{"compound": "Cu₂GeS₂Te (100) surface", "space_group": "Imm2", "system": "3.9 Å slab", "method": "HSE06", "theoretical minimum direct band gap [eV]": 1.405}
{"compound": "Ca₂LaIr (100) surface", "space_group": "Pnma", "system": "3.8 Å slab", "method": "PBEsol", "surface formation energy [J m⁻²]": 0.71}